DFT results

V_O with 2 N substituting for 2 adjacent O, near the amorphous Al2O3/amorphous In3GaZn2O8 interface (d_int = 0.4 Å (in a-In3GaZn2O8, from interface #1)) was studied in HISS (remark: one site in one model; a lower structure may be missing; involves a charge at which two N have bonded as N2 or its anion; includes a wider rearrangement of the stack; an unsure charge correction; not checked against measurements), where its E_pass (N2 and O2 molecular references, < 0 if exothermic) at EF = E_midgap of amorphous In3GaZn2O8 equals 6.28 eV.
an O vacancy with 2 N in place of 2 O beside it near the interface of amorphous HfO2 on amorphous In2O3 (6.5 Å into the amorphous In2O3 from interface 1) was studied in r2SCAN (remark: one site in one model; a lower structure may be missing; involves a charge at which two N have bonded as N2 or its anion; the defect moves or rebonds away from this site; includes a wider rearrangement of the stack; not checked against measurements), where its E_pass (N2 and O2 molecular references, < 0 if exothermic) at EF = E_midgap of amorphous In2O3 equals 1.23 eV.